Computed values

Q: What does BLYP give for BaLa (space group P-6m2)?
A: The D(E) averaged from about 0.2 eV below to about 0.2 eV above E<sub>F</sub> is 1.956 states/eV per atom, the Drude plasma energy ħω_p averaged over directions is 2.980 eV, the in-plane Drude plasma frequency is 2.986 eV, the free-carrier plasma energy in the c direction is 2.967 eV, the mean ρ<sub>0</sub> × λ over crystal directions is 15.90 10⁻¹⁶ Ω m² and the basal-plane ρλ is 16.78 10⁻¹⁶ Ω m².

Task: estimate the r2SCAN+rVV10 result for Ag<sub>2</sub>CoInPd (space group P3m1).
Answer: D(E) averaged from about 0.2 eV below to about 0.2 eV above E<sub>F</sub> 0.492 states/eV per atom, spin polarisation near the Fermi level -25.34 % and maximum spin magnetic moment on a single atom 2.085 Bohr magnetons

Task: estimate the HSE12+SOC result for AlB2-type B<sub>2</sub>Zr (+6.75% shear strain between [11-20] and [1-100]).
Answer: D(E) averaged from about 0.2 eV below to about 0.2 eV above E<sub>F</sub> 0.077 states/eV per atom, strain energy 41.49 meV per atom and shear stress σ<sub>s</sub> 19.32 GPa

Task: estimate the DFT-PBEsol result for Ba2As (space group I4/mmm) (+1.5% biaxial strain in the (100) plane).
Answer: D(E) averaged from about 0.2 eV below to about 0.2 eV above E<sub>F</sub> 0.627 states/eV per atom, strain energy 3.890 meV per atom and average in-plane stress (tensile positive) 1.117 GPa

Q: What does LDA (VWN) give for TaSi (space group Pnma) (+1% uniaxial strain along [001])?
A: The D(E) averaged from about 0.2 eV below to about 0.2 eV above E<sub>F</sub> is 0.533 states/eV per atom.

Q: What does r2SCAN+SOC give for In<sub>2</sub>Pd<sub>3</sub> (space group P-3m1)?
A: The D(E) averaged from about 0.2 eV below to about 0.2 eV above E<sub>F</sub> is 0.448 states/eV per atom.

Q: What does DFT-HSE06 give for B2 CuPd (space group Pm-3m)?
A: The D(E) averaged from about 0.2 eV below to about 0.2 eV above E<sub>F</sub> is 0.215 states/eV per atom and the mean Fermi velocity ⟨v<sub>F</sub>⟩ is 9.083 10⁵ m/s.

Q: What does r2SCAN-L give for MoNb (space group Fd-3m)?
A: The D(E) averaged from about 0.2 eV below to about 0.2 eV above E<sub>F</sub> is 0.672 states/eV per atom and the mean Fermi velocity ⟨v<sub>F</sub>⟩ is 7.354 10⁵ m/s.

Task: estimate the LDA (VWN) result for Cu<sub>2</sub>In<sub>2</sub>Sn (space group P-3m1) (on the lattice of Rh2In2Sn).
Answer: D(E) averaged from about 0.2 eV below to about 0.2 eV above E<sub>F</sub> 0.337 states/eV per atom

Q: What does OFR2 give for Au<sub>2</sub>InPdSb<sub>2</sub> (space group R3m)?
A: The D(E) averaged from about 0.2 eV below to about 0.2 eV above E<sub>F</sub> is 0.491 states/eV per atom.

Task: estimate the DFT (LDA) result for Ag2Te2Se (space group C2/m).
Answer: D(E) averaged from about 0.2 eV below to about 0.2 eV above E<sub>F</sub> 0.551 states/eV per atom

Q: What does GFN1-xTB (tight binding) give for CGe<sub>3</sub>Si<sub>2</sub> (space group I-4m2)?
A: The D(E) averaged from about 0.2 eV below to about 0.2 eV above E<sub>F</sub> is 0.050 states/eV per atom, the isotropic shear modulus μ (Hill approximation) is 40.22 GPa, the E<sub>Hill</sub> is 105.8 GPa, the elastic stiffness coefficient c<sub>11</sub> is 156.7 GPa, the elastic stiffness coefficient c<sub>12</sub> is 58.44 GPa and the elastic stiffness coefficient c<sub>13</sub> is 71.66 GPa.

Task: estimate the DFT-HSE06 result for Ta<sub>3</sub>W<sub>2</sub>Zr (space group P4/mmm) (+3% uniaxial strain along [001]).
Answer: D(E) averaged from about 0.2 eV below to about 0.2 eV above E<sub>F</sub> 0.775 states/eV per atom, strain energy 8.767 meV per atom and applied uniaxial stress (σ > 0 for tension) 5.190 GPa

Q: What does r2SCAN+SOC give for LiBa2TiO6 (space group Fm-3m)?
A: The D(E) averaged from about 0.2 eV below to about 0.2 eV above E<sub>F</sub> is 0.675 states/eV per atom, the maximum spin magnetic moment on a single atom is 0.468 Bohr magnetons and the maximum on-site orbital magnetic moment (absolute value) is 0.008 Bohr magnetons.

Q: What does DFT-PBEsol give for CFe<sub>2</sub>Ga<sub>2</sub>Y (space group P4/mmm) (-3% biaxial strain in the (001) plane)?
A: The D(E) averaged from about 0.2 eV below to about 0.2 eV above E<sub>F</sub> is 0.565 states/eV per atom, the strain energy is 33.62 meV per atom and the average in-plane stress (tensile positive) is -14.24 GPa.

Q: What does DFT-PBEsol give for SrCr2C2 (space group I4/mmm)?
A: The D(E) averaged from about 0.2 eV below to about 0.2 eV above E<sub>F</sub> is 0.843 states/eV per atom, the spin polarisation near the Fermi level is -7.64 %, the isotropic shear modulus μ (Hill approximation) is 47.39 GPa, the E<sub>Hill</sub> is 121.4 GPa, the elastic stiffness coefficient c<sub>11</sub> is 190.6 GPa and the elastic stiffness coefficient c<sub>12</sub> is 56.95 GPa.